Calculated properties

| formula | symmetry | theory | formation enthalpy [eV/atom] |
|---|---|---|---|
| Pd3PtAs8 | P2_1, no. 4 | r2SCAN+rVV10 | -0.40 |
| B14As3P11 | C2, no. 5 | r2SCAN+rVV10 | -0.41 |
| Rb4KCuO3 | Immm | r2SCAN+rVV10 | -1.13 |
| Na2AgZn2TaO6 | C2/m, no. 12 | r²SCAN | -1.90 |